{"formula": "In₂BiP", "sg": "I4̄2d", "xc": "r2SCAN+rVV10", "total DOS at the Fermi energy calculated with SOC [per eV per atom]": 0.001}
{"formula": "Hf₂Pt₉Bi", "sg": "P4/mmm", "xc": "r²SCAN", "total DOS at the Fermi energy calculated with SOC [per eV per atom]": 0.26}
{"formula": "Cr₂Co₃Ir₃", "sg": "Pm", "xc": "r²SCAN", "total DOS at the Fermi energy calculated with SOC [per eV per atom]": 0.61, "cohesion energy calculated with SO coupling [eV per atom]": 5.10}
{"formula": "Zr₂AuZn₃", "sg": "Fmmm", "xc": "r²SCAN", "total DOS at the Fermi energy calculated with SOC [per eV per atom]": 0.53}